Calculated properties

We ran r2SCAN on Os$_4$EuSi$_4$ in I4/mmm, no. 139 and found that its ΔH$_f$ is -0.5 eV/atom.
When PdK$_2$Sb$_2$ in Cmcm, no. 63 is calculated with r2SCAN+rVV10, the ΔH$_f$ is -0.4 eV/atom.
We ran r2SCAN+rVV10 on RbTlS in Pnma and found that its ΔH$_f$ is -0.9 eV/atom.
We ran r2SCAN+rVV10 on OsSb$_2$Te in C2, no. 5 and found that its ΔH$_f$ is -0.1 eV/atom.
When MnNiS$_2$ in I-42d, no. 122 is calculated with r2SCAN, the ΔH$_f$ is -0.7 eV/atom.
We ran r2SCAN on AgCs$_3$Te$_2$ in R-3c, no. 167 and found that its ΔH$_f$ is -1.0 eV/atom.
We ran PBE on TlCs in I4/mmm, no. 139 and found that its ΔH$_f$ is -0.1 eV/atom.
When MoCuKS$_4$ in I-4, no. 82 is calculated with r2SCAN+rVV10, the ΔH$_f$ is -0.8 eV/atom.
We ran r2SCAN on Mn$_3$SrO$_6$ in P-31m, no. 162 and found that its ΔH$_f$ is -2.3 eV/atom.
When NaZnSb in P63/mmc is calculated with r2SCAN+rVV10, the ΔH$_f$ is -0.4 eV/atom.
We ran r2SCAN+rVV10 on TiPtBa$_2$Se$_6$ in P-3m1, no. 164 and found that its ΔH$_f$ is -1.5 eV/atom.
We ran r2SCAN+rVV10 on AgRa$_2$Sb in Fm-3m, no. 225 and found that its ΔH$_f$ is -0.7 eV/atom.
We ran r2SCAN+rVV10 on KCaYSe3 in P21/m and found that its ΔH$_f$ is -2.1 eV/atom.
When Fe$_3$O$_6$B in P6$_3$/m, no. 176 is calculated with r2SCAN, the ΔH$_f$ is -1.9 eV/atom.
When TlMn2F6 in I-4m2 is calculated with r2SCAN+U, the ΔH$_f$ is -2.7 eV/atom.
We ran PBE on Rb3Ta3O6(BO3)2 in P-62m and found that its ΔH$_f$ is -2.6 eV/atom.
We ran r2SCAN+rVV10 on NbVO$_4$H in Cc, no. 9 and found that its ΔH$_f$ is -2.4 eV/atom.
We ran r2SCAN+D4 on Li$_2$(H$_2$PO$_4$)$_2$·H$_2$O in P1, no. 1 and found that its ΔH$_f$ is -1.8 eV/atom.
When TaTlS$_3$ in P6$_3$mc, no. 186 is calculated with r2SCAN+rVV10, the ΔH$_f$ is -0.9 eV/atom.
We ran PBE on cubic titanium trialuminide and found that its ΔH$_f$ is -0.4 eV/atom. Experimentally, TiAl3 (I4/mmm) has a formation enthalpy of -142.26 kJ/mol (298 K).
We ran r2SCAN+U on ZnMnVO4 in Imma and found that its ΔH$_f$ is -2.1 eV/atom.
When LaMg2Si2 in P4/mmm is calculated with r2SCAN, the ΔH$_f$ is -0.5 eV/atom.
When Li2TiN2 in P-3m1 is calculated with r2SCAN, the ΔH$_f$ is -1.2 eV/atom.
When CaEuC$_2$O$_6$ in Pmn2$_1$, no. 31 is calculated with r2SCAN, the ΔH$_f$ is -2.4 eV/atom.